otherwise H-passivated Si(110) surface, reaction SiH3CH3(g) → SiH3* + CH3* (dissociative adsorption) at two top atoms that face each other across a trough (bare Si and bare Si), 1.25 nm² surface cell by transition-state theory on RPBE//r2SCAN+rVV10 (remark: r2SCAN+rVV10 missed its lab check on barriers) → lg(r/s⁻¹) per free surface site, gas → TS, 1 Torr, 400 °C -5.9, lg(r/s⁻¹) per free surface site, gas → TS, 1 Torr, 600 °C -4.1, lg(r/s⁻¹) per free surface site, gas → TS, 1 Torr, 800 °C -2.9, lg(r/s⁻¹) per free surface site, gas → TS, 1 Torr, 1000 °C -2.1
bare α-quartz SiO2(0001) reconstructed into surface Si–O–Si bridges, etch step (*O)SiF3 + H2O(g) → *OH + SiF3(OH)(g) (H2O breaking the last Si-O back bond; once the site has reacted with 3 HF), 1.44 nm² surface cell by transition-state theory on rev-vdW-DF2//r2SCAN+rVV10 (remark: r2SCAN+rVV10 missed its lab check on barriers) → common logarithm of the rate in s⁻¹ per empty site for crossing the barrier from the gas at 1 Torr and 25 °C -8.8, common logarithm of the rate in s⁻¹ per empty site for crossing the barrier from the gas at 1 Torr and 250 °C -4.2, common logarithm of the rate in s⁻¹ per empty site for crossing the barrier from the gas at 1 Torr and 600 °C -1.7, log10 of the rate constant in s⁻¹ for passage from the adsorbed state through the TS at 25 °C -7.3, log10 of the rate constant in s⁻¹ for passage from the adsorbed state through the TS at 250 °C 1.0, log10 of the rate constant in s⁻¹ for passage from the adsorbed state through the TS at 600 °C 5.4
hydrogen-passivated Ge(100)-2×1 surface with one hydrogen atom on each dimer atom, etch step (*Ge)2(*GeH)Ge(NH2) + HCl(g) → (*Ge)2GeCl(NH2) + *GeH2 (HCl breaking the Ge-Ge dimer bond), 1.28 nm² surface cell by transition-state theory on RPBE//r2SCAN+rVV10 (remark: r2SCAN+rVV10 missed its lab check on barriers; a higher saddle may lie on the way) → common logarithm of the rate in s⁻¹ per empty site for crossing the barrier from the gas at 1 Torr and 250 °C -8.9, common logarithm of the rate in s⁻¹ per empty site for crossing the barrier from the gas at 1 Torr and 600 °C -4.1